First-principles data

Q: What does DFT-PBEsol give for the (11-20) surface of FeCoSi4 [R-3m] (7.5 Å film) (remark: doubtful)?
A: The work function Φ is 4.90 eV.

Q: What does DFT-PBEsol give for the (0 1 0) surface of ordered Hf$_{0.4}$Zr$_{0.2}$Ti$_{0.4}$N [Imm2, no. 44] (4.4 Å thick film)?
A: The work function Φ is 2.86 eV.

Task: estimate the optB88-vdW result for the (0 0 1) surface of η-AuSn$_{4}$ [Ccce, no. 68] (13.0 Å thick film).
Answer: work function Φ 4.24 eV

Task: estimate the DFT-PBEsol result for the (11-20) surface of PdTeSe [P3m1, no. 156] (9.9 Å thick film).
Answer: work function Φ 4.71 eV

Task: estimate the DFT-PBEsol result for Ge$_\text{Bi}$ (site 2 of 3) in a sheet of In$_{2}$SbBi (site fraction 1/6) (remark: doubtful).
Answer: work function Φ 4.74 eV

Task: estimate the DFT (LDA) result for the (0 0 1) surface of NiB [Cmcm, no. 63] (8.9 Å thick film).
Answer: work function Φ 5.39 eV

Task: estimate the DFT-r2SCAN result for the (1 0 0) surface of Y$_{2}$AlSi$_{2}$ [Immm, no. 71] (10.2 Å thick film).
Answer: work function Φ 3.57 eV

Task: estimate the RPBE result for the (0 0 1) surface of VCr$_{2}$O$_{6}$ [P4$_{2}$/mnm, no. 136] (17.1 Å thick film).
Answer: work function Φ 4.24 eV

Task: estimate the DFT (LDA) result for the (0 0 1) surface of Ta$_{3}$Ge$_{2}$Si$_{4}$ [C222, no. 21] (19.9 Å thick film).
Answer: work function Φ 4.47 eV

Task: estimate the DFT-PBE result for a two-dimensional structure of FeCl$_{2}$ [R-3m, no. 166] (2-layer slab).
Answer: work function Φ 5.38 eV

Q: What does DFT-PBE give for the (100) surface of Ag2CuSn [P21/m] (9.8 Å film)?
A: The work function Φ is 4.23 eV.

Task: estimate the DFT-PBE result for the (1 1 0) surface of ordered W$_{0.5}$Mo$_{0.5}$Si$_{2}$ [P4/mmm, no. 123] (6.8 Å thick film).
Answer: work function Φ 4.25 eV

Q: What does PBE+rVV10L give for the (1 0 0) surface of FeNiGeSi [P2$_{1}$, no. 4] (9.1 Å thick film) (remark: doubtful)?
A: The work function Φ is 4.57 eV.

Q: What does DFT-PBE give for the (1 0 0) surface of ordered Ta$_{0.5}$Nb$_{0.5}$N [Imm2, no. 44] (7.3 Å thick film)?
A: The work function Φ is 4.23 eV.

Task: estimate the DFT-PBEsol result for the (100) surface of B19 WIr [Pmma] (8.9 Å film).
Answer: work function Φ 5.13 eV

Task: estimate the DFT-PBE result for the (11-20) surface of VTiCN [R3m, no. 160] (7.4 Å thick film).
Answer: work function Φ 3.72 eV

Q: What does DFT-PBE give for a (11-20) slab of CaAlSi (roughly 10 angstroms thick, using the ordered phase's crystallographic axes, outermost calcium atoms replaced by barium)?
A: The work function Φ is 3.07 eV.

Task: estimate the DFT-PBE result for the (1 1 1) surface of L12 PtNi$_{3}$ (8.4 Å thick film).
Answer: work function Φ 5.19 eV

Q: What does DFT-PBEsol give for the (1 0 0) surface of NiZnAl$_{4}$ [I422, no. 97] (12.1 Å thick film)?
A: The work function Φ is 4.29 eV.

Q: What does LDA+U give for a two-dimensional structure of CuSnO$_{2}$ [P4mm, no. 99] (layer number N = 1) (remark: doubtful)?
A: The work function Φ is 5.67 eV.

Q: What does DFT-r2SCAN give for Cu substituting for Mg in a sheet of MgI2 (1 in 12)?
A: The work function Φ is 6.05 eV.

Q: What does DFT (LDA) give for the (1 1 0) surface of HfW$_{2}$CrN$_{2}$ [P4mm, no. 99] (6.4 Å thick film) (remark: doubtful)?
A: The work function Φ is 4.13 eV.

Task: estimate the revPBE result for a (001) slab of AlN (approximately 10 Å thick, with B on the outermost Al sites).
Answer: work function Φ 6.97 eV

Task: estimate the rev-vdW-DF2 result for the (1 1 0) surface of TiWGe$_{2}$Si$_{2}$ [F222, no. 22] (8.2 Å thick film).
Answer: work function Φ 4.28 eV

Q: What does DFT-PBE give for the (1 0 0) surface of D022 NbPd$_{3}$ [I4/mmm, no. 139] (5.8 Å thick film)?
A: The work function Φ is 4.55 eV.

Q: What does DFT-PBEsol give for the (0001) surface of 4H-Ag [P6$_{3}$/mmc, no. 194] (11.7 Å thick film)?
A: The work function Φ is 4.64 eV.
Measurements on Ag (Fm-3m) find a work function of 4.7 eV (clean surface).

Task: estimate the RPBE result for the (0 1 0) surface of AuCu$_{3}$Sn$_{4}$ [C2/m, no. 12] (6.3 Å thick film).
Answer: work function Φ 4.07 eV

Q: What does PW91 give for the (11-20) surface of hcp Fe [P6$_{3}$/mmc, no. 194] (3.6 Å thick film) (remark: doubtful)?
A: The work function Φ is 4.55 eV.
When Fe (α, Im-3m) is measured, the work function is 4.5 eV (thermionic).

Q: What does DFT (LDA) give for a (10-10) film of Pd (about 9 Å thick)?
A: The work function Φ is 5.56 eV.

Q: What does DFT-PBEsol give for the (1 0 1) surface of Fe$_{2}$B [I4/mcm, no. 140] (6.4 Å thick film)?
A: The work function Φ is 4.41 eV.
Experimentally, Fe2B (I4/mcm) has a work function of 3.3 eV.

Task: estimate the DFT-PBEsol result for a two-dimensional structure of HfVS$_{4}$ [P2/m, no. 10] (layer number N = 1).
Answer: work function Φ 5.92 eV

Q: What does PW91 give for the (1 0 0) surface of CaGa [Cmcm, no. 63] (5.9 Å thick film)?
A: The work function Φ is 2.12 eV.